Simulation summary

the gas-phase silylation Rh(hfac)(CO)2 + Si2H6 → Rh(SiH3)(CO)2 + SiH3OC(CF3)(CHC(CF3)(O)), hfac: hexafluoroacetylacetonate | ωB97M-V//ωB97X-D3(BJ) (remark: not checked against measurements) | transition-state enthalpy at 298 K (relative to the separated reactants, singlet path, step 1 of 2) 65.9 kJ/mol
clean Mo(110) surface, bis(diethylamino)silane adsorbed on a full inhibitor layer of (dimethylamino)trimethylsilane (bound by SiMe3(NMe2) → SiC5H14N* + ½ H2; 2.0 per nm²), 1.54 nm² cell | optB88-vdW//r2SCAN+rVV10 (remark: not checked against measurements) | molecular adsorption energy (negative if bound) -0.78 eV
clean Ru(0001) surface, surface Ru atom (bonded to 9 Ru, and to Cl and W of the adsorbate; 0.1 Å above the adsorbate-free surface's top heavy atom) beside reacted WOCl4 (split into Cl3OW (on Ru) and Cl (on Ru)), coverage 0.99 per nm² | r2SCAN ΔSCF on r2SCAN+rVV10 geometries (remark: its lab check passed, but had no case like this; other products may be lower) | core-level Ru 3d5/2 binding energy (from the Fermi level, calibrated to one measured line) 279.77 eV | core-level Ru 3d5/2 binding-energy shift (relative to the substrate's own line) -0.23 eV | initial-state part of the Ru 3d5/2 shift (relative to the substrate's own line) -0.18 eV | final-state (screening) part of the Ru 3d5/2 shift (relative to the substrate's own line) -0.05 eV
amorphous Ga-Zn-O with Ga:Zn = 2:1, O atom (neighbours Ga at 1.85 Å (which has 5 O), Ga at 1.86 Å (5 O), Zn at 1.87 Å (4 O)), defect-free, quenched sample 2 | r2SCAN ΔSCF (remark: not checked against measurements; a learned potential made the glass) | core-level O 1s binding-energy shift (relative to its element's mean in the defect-free film) -0.34 eV
monoclinic (P21/c) ZrO$_2$ with Y on 12.5% and Ti on 6.25% of cation sites and compensating vacancies on 3.12% of O sites, stress-free, one quasi-random Zr26Y4Ti2O62 cell | r2SCAN+rVV10 (remark: not checked against measurements) | shortest edge of the pseudocubic cell 5.167 Å | middle edge of the pseudocubic cell 5.243 Å | longest edge of the pseudocubic cell 5.282 Å
gaseous Ni(iPr-dad)2, 10 Pa in 100 Pa of N2, iPr-dad: 1,4-diisopropyl-1,4-diazabutadiene | unimolecular rate theory on PBE0-D3(BJ) (remark: the same calculation in ωB97M-V missed its lab check on main-group rates; the fastest channel needs a change of spin, so may be far slower; a ground state's spin is unsure) | log10 of an upper bound on the total one-step unimolecular decomposition rate in s⁻¹ (100 °C) -11.0 | log10 of an upper bound on the total one-step unimolecular decomposition rate in s⁻¹ (200 °C) -4.6 | log10 of an upper bound on the total one-step unimolecular decomposition rate in s⁻¹ (300 °C) -0.4 | log10 of an upper bound on the total one-step unimolecular decomposition rate in s⁻¹ (400 °C) 2.6 | temperature at which an upper bound on the total one-step unimolecular decomposition rate reaches 0.01 s⁻¹ 260 °C
gas-phase ion-pair formation e⁻ + VCl3(NMe2) → VCl2(NMe2)⁺ + Cl⁻ + e⁻ | r2SCAN-D4//ωB97X-D3(BJ) (remark: not checked against measurements) | thermochemical threshold energy at 0 K 7.79 eV
amorphous InGaZnO4 (cooled at 270 K/ps), O atom (of a hydroxyl; neighbours Ga at 1.85 Å (which has 4 O), In at 2.21 Å (5 O); H at 0.967 Å; 0.97 Å from the defect) at interstitial H (charge +1; as a hydroxyl; nearest metals Ga at 2.5 Å, In at 2.7 Å, Zn at 3.0 Å, In at 3.2 Å and Ga at 3.6 Å) | r2SCAN with a full core hole (remark: such values missed their lab check; a learned potential made the glass) | shift of the onset of the O K-edge absorption (relative to the same atom without the defect) 2.55 eV | shift of the centroid of the O K-edge absorption (relative to the same atom without the defect) 1.02 eV
bare Si(100), with buckled dimers (p(2×2)), intact adsorbed AlCl3, coverage 0.85 per nm² | r2SCAN on r2SCAN+rVV10 geometries | shift of the vacuum level by the adsorbate (relative to the adsorbate-free surface) 0.09 eV
amorphous Ga-Zn-O with Ga:Zn = 1:2, O atom (bonded to 1 Ga and 2 Zn; 3.91 Å from the defect) at an O vacancy holding two H (charge 0; as two H on metals; the missing O was bonded to 1 Ga and 3 Zn; nearest metals Zn at 1.6 Å, Ga at 1.9 Å, Zn at 1.9 Å, Zn at 3.0 Å and Zn at 3.2 Å) | r2SCAN (remark: such values missed their lab check; a learned potential made the glass) | quadrupole coupling C_Q of ¹⁷O 4.38 MHz | field-gradient asymmetry η 0.59
isolated neutral O–Ca atom pair, lowest electronic state found, relative to the separate atoms | scalar-relativistic MP2 (remark: not checked against measurements) | interaction energy (0.9 Å apart) 41.05 eV | interaction energy (1 Å apart) 23.47 eV | interaction energy (1.1 Å apart) 13.27 eV | interaction energy (1.2 Å apart) 6.838 eV | interaction energy (1.3 Å apart) 2.438 eV | interaction energy (1.4 Å apart) -0.608 eV
isolated neutral Ga–Bi atom pair, lowest electronic state found, classical scattering by the repulsive part of the potential, by centre-of-mass energy | scalar-relativistic r2SCAN (remark: not checked against measurements) | momentum-transfer cross section (at 100 eV) 4.85 Å² | momentum-transfer cross section (at 300 eV) 3.17 Å² | momentum-transfer cross section (at 1000 eV) 1.82 Å² | momentum-transfer cross section (at 3000 eV) 1.00 Å²
gas-phase ion-pair formation e⁻ + SiMe2(tBu) → SiMe2⁻ + tBu⁺ + e⁻ | r2SCAN-D4//ωB97X-D3(BJ) (remark: not checked against measurements) | thermochemical threshold energy at 0 K 8.42 eV
reaction of adsorbed Zn(C$_2$H$_5$) with adsorbed H to form adsorbed Zn and adsorbed C$_2$H$_6$ on Rh(111) | r2SCAN+rVV10//rev-vdW-DF2 (remark: the same calculation in rev-vdW-DF2 missed its lab check; a lower path, on which other bonds change too, may exist; the slab's lower magnetic state isn't used) | activation barrier from the separately adsorbed reactants 1.20 eV
gaseous SiFI3, name: fluorotriiodosilane | r2SCAN-D4//ωB97X-D3(BJ) (remark: this method's mean absolute error is over its lab check's limit) | vertical ionization energy 9.09 eV
amorphous Si3N4 with 4.3 NH2 and 4.3 NH per nm², reaction [C4H7O2]* + Ru(tmm)(CO)3 → [C4H7O2]Ru(tmm)(CO)2* + CO (Ru(tmm)(CO)3 = tricarbonyl(trimethylenemethane)ruthenium) at a full inhibitor layer of butanoic acid (bound by nPrCOOH + NH2* → C4H7O2* + NH3; 4.3 per nm²), less one molecule per cell,, 1.16 nm² cell, gas at 10 Pa | transition-state theory on ωB97M-V//r2SCAN+rVV10 (remark: not checked against measurements; an unconfirmed saddle; its edge-sharing tetrahedra may be unusually reactive; one patch of a glass that a learned potential made; the slab has a lower form; with estimated vibrations) | log10 of the net rate per site in s⁻¹, ignoring competing reactions (150 °C) -16.9 | log10 of the net rate per site in s⁻¹, ignoring competing reactions (250 °C) -13.7 | log10 of the net rate per site in s⁻¹, ignoring competing reactions (350 °C) -11.6
SiC (silicon carbide) in #186, substitutional Ge on the C site at the (4,4) quadruple Shockley stacking fault on the (0001) plane, 4H polytype, Zhdanov numbers counted towards the Si face, charge 0, relative to its cubic site in the bulk | r2SCAN (VASP) (remark: not checked against measurements) | site energy (0.9 Å from the fault's middle towards the cation face, in hexagonal stacking) 0.001 eV | site energy (1.6 Å from the fault's middle towards the anion face, in cubic stacking) 0.008 eV | site energy (3.5 Å from the fault's middle towards the cation face, in cubic stacking) 0.016 eV | site energy (4.1 Å from the fault's middle towards the anion face, in cubic stacking) 0.032 eV | site energy (14.2 Å from the fault's middle towards the anion face, in hexagonal stacking) 0.012 eV
bare RuAl(110), surface Ru atom (bonded to H, 6 Al and 4 Ru; level with the adsorbate-free surface's top heavy atom; one of 2 alike) beside reacted H2S (split into S (on Al and Ru) and 2 × H (on Ru)), coverage 1.00 per nm² | PBEsol ΔSCF on r2SCAN+rVV10 geometries (remark: its lab check passed, but had no case like this; its calibration, in a metal, may not carry over; other products may be lower) | core-level Ru 3d5/2 binding energy (from the Fermi level, calibrated to one measured line) 278.65 eV
chlorinated ($\bar{1}$11) facet of m-HfO$_2$ carrying 9.2 Cl per square nanometre, ligand transfer Cl* + CH3COOH → CH3COO* + HCl, which hands CH3COO to a top Hf atom (originally bonded to 4 O and 3 Cl), 1.31 nm² cell | HSE06-D3(BJ)//r2SCAN+rVV10 (remark: not checked against measurements; includes the strain of a crowded layer) | adsorption energy before reaction (negative if bound) -0.64 eV | reaction energy (from the separated reactants to the separated products, in the surface's lowest form found) -0.56 eV
O vacancy with added H near the interface of amorphous Al2O3 on β-Ga2O3(-201), 1.1 Å into the β-Ga2O3 from interface 1 | HSE06 (remark: one site in one model; the passivant doesn't stay bonded at the defect; its depth differs with its charge; not checked against measurements) | passivation reaction energy (negative if exothermic) exchanging atoms with H2 molecules (Fermi level at mid-gap of β-Ga2O3) -1.10 eV
alpha-Ga2O3 in R-3c, interstitial Si, with the pure elements as reservoirs | r2SCAN with HSE06 band edges (remark: a lower state may be missing; an unsure finite-size correction; not checked against measurements) | formation energy with Fermi level in mid gap -2.29 eV | most stable charge with Fermi level in mid gap 4 e
Ru_i in a-SiCN:H ([H] = 21 at.%), charge +3, Fermi level at mid-gap, mean over cells' lowest sites | r2SCAN (remark: not checked against measurements; the glass is a bond-switching model; the guest binds to a flaw of the glass in some cells; the glass settled further in some cells) | solution energy (against bulk Ru) 5.08 eV | solution energy (against a free Ru atom) -1.20 eV
elementary step COOH* → CO* + OH* on RhAl(110) with mixed Al/Rh termination | rev-vdW-DF2 (remark: the saddle is mainly another motion than the bond's breaking) | C-O distance in the transition state (breaking bond) 1.39 Å | magnitude of the transition state's imaginary frequency (rigid slab) 53 cm-1 | net Bader charge on the adsorbate in the transition state -0.41 e | zero-point correction to the forward barrier -0.04 eV
near-interface H interstitial at Al$_2$O$_3$ on Al$_{0.25}$Ga$_{0.75}$N(0001), 1.2 Å into the amorphous Al2O3 from interface 1, the Ga face, (0001), of Al0.25Ga0.75N against Al2O3, bonded to 1 O at charge +1, bonded to 1 Al at charge -1 | r2SCAN (remark: one site in one model; shallow levels aren't counted; its depth differs with its charge) | stable charge with the Fermi level at the VBM of Al0.25Ga0.75N 1 e | stable charge with the Fermi level at the CBM of Al0.25Ga0.75N -1 e
tetragonal P42/nmc ZrO$_2$ with Gd substituting 6.25% of the cation sites and charge-compensating vacancies on 1.56% of the O sites, clamped to the polar phase's (001) plane at +1% biaxial strain, in its own lowest orientation, one quasi-random Zr30Gd2O63 cell | r2SCAN (remark: not checked against measurements; the tetragonal cell has distorted in this method) | shortest edge of the pseudocubic cell 5.137 Å | middle edge of the pseudocubic cell 5.150 Å | longest edge of the pseudocubic cell 5.345 Å
gas-phase ligand exchange between RuOF₄ and AlCl₃ to form RuOClF₃ and AlCl₂F | PBE0-D3(BJ) on a saddle from the learned potential OrbMol-v2 (remark: not checked against measurements; DFT didn't confirm this saddle) | transition-state electronic energy relative to the separated reactants (singlet path, step 1 of 2) -67.1 kJ/mol
amorphous oxide with a metal composition of In:Ga:Zn = 1:3:2, 21 non-hydroxyl O atoms (those within 4 Å of the defect) at an O vacancy holding two H (charge +2; as one H on metal and a hydroxyl; the missing O was bonded to 1 Ga and 3 Zn; nearest metals Ga at 1.7 Å, Zn at 2.1 Å, Zn at 2.2 Å, Zn at 2.7 Å and Ga at 3.0 Å) | r2SCAN (remark: not checked against measurements; a learned potential made the glass; includes a lasting rearrangement of the glass; without the cell's charged background, about 0.2 eV higher per unit of positive charge) | mean initial-state O 1s binding-energy shift (relative to the same atoms without the defect) 0.19 eV
O vacancy near the Al$_2$O$_3$/4H-SiC(0001) interface, 0.8 Å into the amorphous Al2O3 from interface 1, the Si face, (0001), of 4H-SiC against Al2O3, at a site bonded to 1 Al + 1 Si, Fermi level at the VBM of 4H-SiC, against O2 molecules | HISS (remark: one site in one model; includes a wider rearrangement of the stack; not checked against measurements) | formation energy (charge 0) 5.81 eV
hexagonal gallium nitride, O incorporated on the N sublattice, charge +1, atom: N with 4 Ga at 1.92 to 1.96 Å, 3.2 Å from the defect | r2SCAN ΔSCF (remark: such values missed their lab check) | core-level N 1s binding-energy shift (relative to the perfect crystal) 0.50 eV | initial-state part of the N 1s shift (relative to the perfect crystal) 0.50 eV | final-state (screening) part of the N 1s shift (relative to the perfect crystal) 0.00 eV
Ir(111) clean surface, reaction SiH3* → SiH2* + H* (further dissociation; following SiH4 → SiH3* + H*; the grafted Si is bonded to three Ir of the surface), 1.02 nm² cell | RPBE//r2SCAN+rVV10 (remark: not checked against measurements; a ligand had already left the adsorbed group, unlike in the equation; the starting fragment isn't quite the equation's) | reaction energy -0.51 eV | reaction energy (to the product, at the best site found) -0.57 eV
cleavage of chlorine from surface-bound AlBrCl, with AlBr and Cl both staying adsorbed, on Al$_3$Ti(110) terminated by aluminum | r2SCAN+rVV10//rev-vdW-DF2 (remark: the same calculation in rev-vdW-DF2 missed its lab check) | activation barrier from the adsorbed reactant 0.42 eV
amorphous oxide with a metal composition of In:Ga:Zn = 5:1:3, In atom (bonded to 5 O; 3.86 Å from the defect) at an O vacancy holding two H (charge +2; as one H on metal and a hydroxyl; the missing O was bonded to 3 In and 1 Zn; nearest metals In at 2.0 Å, In at 2.5 Å, In at 2.6 Å, Zn at 2.6 Å and In at 3.6 Å) | LAK on r2SCAN geometries (remark: such values missed their lab check, which had only other elements; a learned potential made the glass) | quadrupole coupling C_Q of ¹¹⁵In 257 MHz